Computed values

Ca2YHfSb4 in P2/m | r2SCAN+rVV10 | unscreened Drude plasma energy 2.84 eV | minimum unscreened plasma energy over polarizations 2.22 eV | lowest plasmon energy 14.65 eV | fraction of incident sunlight absorbed by an opaque specimen 59 % | luminous transmittance of a 10 nm thick film 47 % | spectral width of the indefinite-permittivity range 0.00 eV
NiPtGe2 in Pmc21 | r²SCAN | atomic volume 14.8 Å³/atom
HfTiAuIn in P4mm | r²SCAN | Hf 5d PDOS per atom integrated over occupied states 3.2 | occupied Hf 5d band centre relative to EF -2.04 eV | Ti 3d PDOS per atom integrated over occupied states 2.9 | occupied Ti 3d band centre relative to EF -1.57 eV | Au 5d PDOS per atom integrated over occupied states 9.5 | occupied Au 5d band centre relative to EF -5.26 eV
ZrRh5 in Cmmm | r²SCAN (remark: metallic, and in good metals electrons carry most of the heat) | Pugh's ratio B/G 2.00 | vl 5.94 km/s | shear sound velocity 3.25 km/s | Debye-averaged speed of sound 3.63 km/s | θ_Debye 440 K | minimum phonon thermal conductivity 1.2 W/m-K